Simulation summary

In2TiHf3C2 [P3m1, no. 156]
functional: phonons alone in r2SCAN, at 300 K
r2SCAN electron mean free path at 300 K: 16.4 nm

Zr2BBr2 [R-3m]
functional: phonons alone in r2SCAN, at 300 K
r2SCAN electron mean free path at 300 K: 8.0 nm

Zr2Si [I4/mcm, no. 140]
functional: phonons alone in r2SCAN, at 300 K
r2SCAN electron mean free path at 300 K: 10.1 nm

AuNi2La2 [Cmmm, no. 65]
functional: phonons alone in r2SCAN, at 300 K
r2SCAN electron mean free path at 300 K: 4.1 nm

VTiC2 [C2/m, no. 12]
functional: phonons alone in r2SCAN, at 300 K
r2SCAN electron mean free path at 300 K: 3.7 nm

PtPdSi2 [P2_1/m, no. 11]
functional: phonons alone in r2SCAN, at 300 K
r2SCAN electron mean free path at 300 K: 9.0 nm

ordered Hf2.5Zr0.5C2 [C2/m, no. 12]
functional: phonons alone in r2SCAN, at 300 K
r2SCAN electron mean free path at 300 K: 3.6 nm

Cu3SbSe4 [I-42m, no. 121]
functional: phonons alone in r2SCAN, at 300 K
r2SCAN electron mean free path at 300 K: 8.1 nm

Ti6SiN4 [Cmcm, no. 63]
functional: phonons alone in r2SCAN, at 300 K
r2SCAN electron mean free path at 300 K: 2.7 nm

Nd3CuGa3 [C2/m]
functional: phonons alone in r2SCAN, at 300 K
r2SCAN electron mean free path at 300 K: 2.6 nm

Al2Ta3C [P4_132, no. 213]
functional: phonons alone in r2SCAN, at 300 K
r2SCAN electron mean free path at 300 K: 5.4 nm

PdP3 [Im-3, no. 204]
functional: phonons alone in r2SCAN, at 300 K
r2SCAN electron mean free path at 300 K: 3.3 nm